First-principles data

| crystal | space group | case | functional | remark | result |
|---|---|---|---|---|---|
| NiSi(010) (clean surface, Pnma indexing, b = shortest axis) | - | surface Ni atom (bonded to 4 Si, and to Cl of the adsorbate; 0.2 Å above the adsorbate-free surface's top heavy atom; one of 2 alike) beside intact adsorbed SiCl4, coverage 0.89 per nm² | r2SCAN ΔSCF on r2SCAN+rVV10 geometries | its lab check passed, but had no case like this; the thin slab distorts; the surface is metastable, as it has a lower form; its calibration, in a metal, may not carry over; at best metastable, as a reacted form is lower | Ni 2p3/2 core-electron binding energy (CEBE) from EF on a scale anchored to one measured line 852.86 eV |
| freestanding Hf0.5Zr0.5O2 membrane with (010) faces and 6 cation layers, derived from the monoclinic P21/c polymorph | - | Hf and Zr in alternate planes, with 1 H2O taken up on each face per 27 Å² cell | HSE06 on r2SCAN+rVV10 geometries | not checked against measurements | excess energy over the bulk monoclinic (P21/c) polymorph and free H2O molecules at 0 K 176.3 meV per cation |
| 6-layer WSe2 slab with the stacking sequence AbA BcB CaC AbA BcB CaC | - | sites lettered from the bottom, anions in capitals | optB86b-vdW | not checked against measurements | van der Waals gap between the facing atomic planes of layers 1 and 2 from the bottom 3.197 Å; van der Waals gap between the facing atomic planes of layers 2 and 3 from the bottom 3.197 Å; van der Waals gap between the facing atomic planes of layers 3 and 4 from the bottom 3.198 Å; van der Waals gap between the facing atomic planes of layers 4 and 5 from the bottom 3.197 Å; van der Waals gap between the facing atomic planes of layers 5 and 6 from the bottom 3.198 Å |
| cubic C | Fd-3m, #227 | substitutional technetium impurity, in its lowest form at each charge | DD-r2SCAN | - | Ω_rel for q = +1 with EF at the valence-band maximum 13.3 Å³; relaxation volume at charge +1, Fermi level at the bottom of the conduction band 14.1 Å³; sensitivity of the defect formation energy to biaxial tensile strain in the (001) plane, charge state +1, electron chemical potential at the VBM -693 meV/%; formation energy strain slope, uniaxial tension ∥ [110], q = +1, EF − E_VBM = 0 -343 meV/% |